{"compound": "4H-silicon carbide", "system": "silicon-carbon pair (Si(C)–C(i)), 4H polytype, charge +1, spin 1/2, on the quasi-cubic site of C, about Cs symmetry, nucleus: Si with 4 C at 1.80 to 1.89 Å, 1.8 Å from the atom with the most spin", "method": "DD-PBE0 on HSE06 geometries", "remark": "this charge is never the stable one; the isotropic part lacks core polarization", "isotropic hyperfine interaction with the ²⁹Si nucleus [MHz]": 21.6, "axial spin-dipolar term b of the ²⁹Si A-tensor (A∥ = a_iso + 2b) [MHz]": 0.67}
{"compound": "silicon", "system": "selenium-nickel pair (Se(Si)–Ni(i)), charge +1, spin 1/2, about Cs symmetry, nucleus: Si with 4 Si at 2.35 to 2.36 Å, 5.8 Å from the atom with the most spin, mean of 2 alike", "method": "r2SCAN on HSE06 geometries", "remark": "probably depends on the cell's size; the isotropic part lacks core polarization", "isotropic hyperfine interaction with the ²⁹Si nucleus [MHz]": -16.4, "axial spin-dipolar term b of the ²⁹Si A-tensor (A∥ = a_iso + 2b) [MHz]": -0.53}
{"compound": "beta-silicon nitride", "system": "osmium at the silicon position (Os(Si)), charge +1, spin 1/2, about Cs symmetry, nucleus: Si with 4 N at 1.71 to 1.75 Å, 3.06 Å from the atom with the most spin, mean of 2 alike", "method": "DD-PBE0 on HSE06 geometries", "remark": "the isotropic part lacks core polarization", "isotropic hyperfine interaction with the ²⁹Si nucleus [MHz]": 4.70, "axial spin-dipolar term b of the ²⁹Si A-tensor (A∥ = a_iso + 2b) [MHz]": -0.47}